We ran r²SCAN on Sr₂Mg₃AsP₇ (Cm) and found that its energy of formation is -0.71 eV/atom.
We ran HSE on CuSi (copper silicide) (Pm-3m) (remark: doubtful: it includes the strain energy of another functional's geometry) and found that its energy of formation is 0.40 eV/atom.
When NbPt2 (Immm) is calculated with PET-MAD-S 1.6 (machine-learned potential), the energy of formation is -0.77 eV/atom.
We ran HSE on HfZr₃C₂N₂ (Pmmm) (remark: doubtful: it includes the strain energy of another functional's geometry) and found that its energy of formation is -1.49 eV/atom.
We ran GGA-PBEsol on PtZnSi (platinum zinc silicide) (F-43m) and found that its energy of formation is -0.44 eV/atom.
We ran LAK on Pb₅Mg₂S₅Se₂ (R3m) (remark: doubtful: it includes the strain energy of another functional's geometry) and found that its energy of formation is -0.91 eV/atom.
We ran GGA-PBEsol on PdNiSi₂ (palladium nickel silicide) (Pmm2) and found that its energy of formation is -0.53 eV/atom.
We ran PBEsol+SOC on ordered ScTe₀.₅Se₀.₅ (P6₃/mmc) (remark: doubtful: it includes the strain energy of another functional's geometry) and found that its energy of formation is -1.49 eV/atom.